Simulation summary

We ran PBEsol+DMFT on Ta3Nb4Fe [No. 123] and found that its largest lasting moment of a d shell in the paramagnet is 0.617 μB and its largest instantaneous moment of a d shell is 1.927 μB.
When a Br substitutional on S in Ni5GeS2 [No. 139] (1 in 8) is calculated with PBEsol+DMFT, the largest lasting moment of a d shell in the paramagnet is 0.127 μB and the largest instantaneous moment of a d shell is 1.037 μB.
When the (11-20) surface plane of NaRhS2 [No. 164] (3.6 Å film) is calculated with PBEsol+DMFT, the largest lasting moment of a d shell in the paramagnet is 0.189 μB, the largest instantaneous moment of a d shell is 1.312 μB and the mass enhancement of the quasiparticles is 1.129.
When the (100) surface plane of YFe2BSi [No. 107] (3.7 Å film) is calculated with PBEsol+DMFT, the largest lasting moment of a d shell in the paramagnet is 1.965 μB and the largest instantaneous moment of a d shell is 2.404 μB.
When the (001) surface plane of Mn2Pd3 [No. 139] (15.5 Å film) is calculated with PBEsol+DMFT (remark: not the ground state), the largest lasting moment of a d shell in the paramagnet is 4.040 μB and the largest instantaneous moment of a d shell is 4.117 μB.
We ran PBEsol+DMFT on N substituting for O (next to 2 Ta) in Sr2TaNb4O9 [P4/mmm] (1 in 18) and found that its largest lasting moment of a d shell in the paramagnet is 0.126 μB and its largest instantaneous moment of a d shell is 1.541 μB.
We ran PBEsol+DMFT on Ir substituting for W in D019 WCo3 [P63/mmc] (1 in 6) and found that its largest lasting moment of a d shell in the paramagnet is 0.274 μB and its largest instantaneous moment of a d shell is 1.474 μB.
When L12 TiPd3 is calculated with PBEsol+DMFT, the largest lasting moment of a d shell in the paramagnet is 0.215 μB and the largest instantaneous moment of a d shell is 1.603 μB.